compound & space group & case & functional & remark & result & lab value \\
\hline
tetragonal FeCo$_3$ & #123 & - & LDA & - & total magnetic moment per atom 1.90 Bohr magnetons per atom & - \\
cubic Sr$_2$AlNbO$_6$ & #225 & - & GGA-PBEsol & - & volume per atom 11.7 Å³ per atom & - \\
hexagonal Nb$_4$RuAlC$_2$ & #187 & - & MS1 & - & calculated band gap 0.00 eV & - \\
AgBiTe2 & R-3m & started as P-3m1 & r²SCAN & - & formation energy -0.19 eV atom⁻¹ & - \\
hexagonal Sc$_3$SnN$_2$ & #194 & - & rMS-RPBEl & - & near-Fermi-level density of states (DOS, window half-width ≈ 0.4 eV) 0.249 states/eV per atom & - \\
triclinic B$_5$P$_2$AsSb$_2$ & #1 & ordered P1 structure with 67% unlike-atom pairs & r²SCAN & - & volume per atom 14.4 Å³ per atom & - \\
tetragonal Co$_3$Pd$_5$ & #123 & - & PBEsol+DMFT & - & maximum dynamically screened moment of a d shell in the paramagnetic state 1.853 μB; maximum equal-time d-shell moment 1.984 μB & - \\
HfOSe & P4/nmm & - & DD-r2SCANH & - & calculated smallest direct gap 1.747 eV & - \\
fluorite TiO$_2$ & #225 & - & GGA-PBEsol & - & Hill-averaged shear modulus G$_H$ 87.77 GPa; E$_{Hill}$ 237.5 GPa; C$_{11}$ 629.9 GPa; C$_{12}$ 89.51 GPa; C$_{44}$ 31.43 GPa & TiO2 (rutile, P42/mnm): shear modulus 112.04 GPa (single crystal, 298 K, Hill average from single-crystal constants, ultrasonic pulse); TiO2 (tetragonal): Young's modulus 287 GPa (polycrystal, 293 K) \\
tetragonal K$_2$MnCl$_4$Br$_2$ & #139 & +1.2% uniaxial deformation along [001] & GGA-PBEsol & - & mean ε$_{trans}$ -0.393 % & - \\
MnRuCoGa & R3m & - & GGA-PBEsol & doubtful & ρ 9.684 g cm⁻³; average nearest-neighbor distance ⟨d$_{NN}$⟩ 2.492 Å; length of lattice vector a 4.096 Å; c 10.08 Å; ⟨d⟩ from the Co site to its 8 NNs 2.512 Å & - \\
TaNb2VN4 & Pmm2 & +2% biaxial strain in the (001) plane & r²SCAN & - & length of lattice vector a 2.967 Å; b 5.768 Å; c 4.967 Å; ρ 9.253 g cm⁻³; average nearest-neighbor distance ⟨d$_{NN}$⟩ 2.183 Å; shortest bond length from V to its first coordination sphere 2.172 Å & - \\
SbS & P-3m1 & on the lattice of BiS & HSE & - & calculated band gap 0.00 eV & - \\
rhombohedral Sr$_2$AgO$_2$Br & #166 & - & SCAN & - & median photon energy of the optical transitions 7.820 eV & - \\
VWS3Se & #156 & under 2 GPa & r2SCAN+D3(BJ) & - & near-Fermi-level density of states (DOS, window half-width ≈ 0.4 eV) 0.186 states/eV per atom; spin polarization ratio near the Fermi energy -47.94 %; maximum site-projected spin moment 0.917 μB & - \\
monoclinic PtPd$_2$NiGe$_4$ & #6 & +1.5% uniaxial deformation along [001] & SOGGA & - & near-Fermi-level density of states (DOS, window half-width ≈ 0.2 eV) 0.293 states/eV per atom; strain energy E$_s$ 1.199 meV atom⁻¹; uniaxial stress (tension positive) 1.815 GPa & - \\